Compound & Symmetry & System & Method & Remark & Result \\
\hline
LaPtAs & P6$_3$/mmc & P-for-As substitution, 1 in 12 & hybrid DFT (HSE06) & - & density of states N(E) averaged over approximately E$_F$ ± 0.4 eV 0.234 states/eV per atom \\
manganese ditelluride & Cmcm & neutral vacancy on the Te sublattice, 24-atom cell & rVV10 & - & density of states N(E) averaged over approximately E$_F$ ± 0.4 eV 0.367 states/eV per atom; spin polarization near the Fermi level 8.39 %; total spin magnetic moment of the cell 0.264 μB; largest local spin magnetic moment μ$_{spin}$ 3.247 μB \\
HfTi$_2$Ru$_4$Al & Pmmm & - & DFT (PBEsol) & - & density of states N(E) averaged over approximately E$_F$ ± 0.4 eV 0.393 states/eV per atom; polycrystalline shear modulus in the Voigt-Reuss-Hill approximation 107.5 GPa; VRH Young's modulus 278.1 GPa; mixing energy relative to Hf$_3$Ru$_4$Al and Ti$_3$Ru$_4$Al in the Pmmm structure 26.05 meV per atom; Hill-averaged Poisson ratio 0.293; longitudinal sound speed in the polycrystalline material 6.041 km/s \\
Rh & Fm-3m & Ru substituting for Rh, 1 in 27 & hybrid DFT (HSE06) & - & density of states N(E) averaged over approximately E$_F$ ± 0.4 eV 0.933 states/eV per atom \\
CdSn$_3$Te$_4$ & P4/mmm & Sb-for-Sn substitution (site 1 of 2), 1 in 12 & r²SCAN+SOC & doubtful & density of states N(E) averaged over approximately E$_F$ ± 0.4 eV 0.204 states/eV per atom \\
Zr$_2$V$_3$IrGa$_2$ & Imm2 & - & optB88-vdW & - & density of states N(E) averaged over approximately E$_F$ ± 0.4 eV 1.288 states/eV per atom; largest local spin magnetic moment μ$_{spin}$ 0.000 μB \\
Cr$_2$NiB$_2$ & P4/mbm & neutral Cr on the Ni site, 40-atom cell & MN15-L & - & density of states N(E) averaged over approximately E$_F$ ± 0.4 eV 0.651 states/eV per atom \\
Mg$_2$Sc$_3$Pt$_3$ & P6$_3$/mcm & Ir-for-Pt substitution, 1 in 12 & TM & - & density of states N(E) averaged over approximately E$_F$ ± 0.4 eV 0.683 states/eV per atom \\
MnP-type palladium monogermanide & - & - & SG4 & - & density of states N(E) averaged over approximately E$_F$ ± 0.4 eV 0.290 states/eV per atom \\
Ta2Ni3Ge & P63/mmc & - & hybrid DFT (HSE06) & - & density of states N(E) averaged over approximately E$_F$ ± 0.4 eV 0.901 states/eV per atom \\
Zr3Co8Ni & Cm & neutral Co vacancy (site 3 of 4), 36-atom cell & DFT (r2SCAN) & - & density of states N(E) averaged over approximately E$_F$ ± 0.4 eV 0.985 states/eV per atom; spin polarization near the Fermi level -45.04 %; total spin magnetic moment of the cell 28.78 μB; largest local spin magnetic moment μ$_{spin}$ 1.756 μB \\
CrPd$_3$Pt & Cm & - & DFT (PBEsol) & - & density of states N(E) averaged over approximately E$_F$ ± 0.4 eV 1.263 states/eV per atom; spin polarization near the Fermi level 33.26 %; polycrystalline shear modulus in the Voigt-Reuss-Hill approximation 71.68 GPa; VRH Young's modulus 192.0 GPa; largest local spin magnetic moment μ$_{spin}$ 2.686 μB; mixing energy relative to CrPd$_4$ and CrPt$_4$ in the I4/m structure -10.82 meV per atom \\
RuCoCuAl & F$\bar{4}$3m & - & DFT (r2SCAN) & - & density of states N(E) averaged over approximately E$_F$ ± 0.4 eV 0.902 states/eV per atom; spin polarization near the Fermi level -60.88 %; largest local spin magnetic moment μ$_{spin}$ 1.474 μB \\
Hf$_2$Zr$_2$N$_3$ & P$\bar{1}$ & C-for-N substitution (next to 2 Hf and 4 Zr), 1 in 12 & DFT (r2SCAN) & - & density of states N(E) averaged over approximately E$_F$ ± 0.4 eV 0.351 states/eV per atom \\
Y$_3$SeS$_2$ & P$\bar{3}$m1 & neutral N interstitial defect, 24-atom cell & DFT-LDA & - & density of states N(E) averaged over approximately E$_F$ ± 0.4 eV 0.405 states/eV per atom \\
Hf$_6$PtSe$_2$ & P31m & P-for-Se substitution, 1 in 12 & DFT (r2SCAN) & - & density of states N(E) averaged over approximately E$_F$ ± 0.4 eV 0.508 states/eV per atom \\
spinel MgV$_2$O$_4$ & - & Hf-for-Mg substitution, 1 in 4 & optB88-vdW & not the ground state & density of states N(E) averaged over approximately E$_F$ ± 0.4 eV 0.539 states/eV per atom; spin polarization near the Fermi level 85.39 %; total spin magnetic moment of the cell 17.81 μB; largest local spin magnetic moment μ$_{spin}$ 2.074 μB \\
Ru$_2$Nb$_2$C$_3$ & P$\bar{1}$ & - & DFT (r2SCAN) & - & density of states N(E) averaged over approximately E$_F$ ± 0.4 eV 0.382 states/eV per atom \\
Rh$_3$Co$_5$ & P2/m & - & BEEF-vdW & - & density of states N(E) averaged over approximately E$_F$ ± 0.4 eV 1.342 states/eV per atom; spin polarization near the Fermi level -42.20 %; largest local spin magnetic moment μ$_{spin}$ 1.884 μB \\
La$_2$Cu$_3$Si & P6$_3$/mmc & neutral vacancy on the Cu sublattice, 36-atom cell & r²SCAN+SOC & - & density of states N(E) averaged over approximately E$_F$ ± 0.4 eV 0.418 states/eV per atom \\
Ag$_7$In & Fm$\bar{3}$m & Sn-for-In substitution, 1 in 4 & DFT (PBEsol) & - & density of states N(E) averaged over approximately E$_F$ ± 0.4 eV 0.249 states/eV per atom \\
Ti$_2$Zn$_5$Sn & Pbam & - & HISS & - & density of states N(E) averaged over approximately E$_F$ ± 0.4 eV 0.316 states/eV per atom \\
ordered Hf$_{0.5}$Ti$_{4.5}$Ge$_3$ & P312 & neutral Hf on the Ti site (site 1 of 4), 32-atom cell & optPBE-vdW & - & density of states N(E) averaged over approximately E$_F$ ± 0.4 eV 0.760 states/eV per atom \\
Ti$_6$Al$_2$N & P$\bar{3}$m1 & Zn-for-Al substitution, 1 in 6 & optB88-vdW & - & density of states N(E) averaged over approximately E$_F$ ± 0.4 eV 1.029 states/eV per atom \\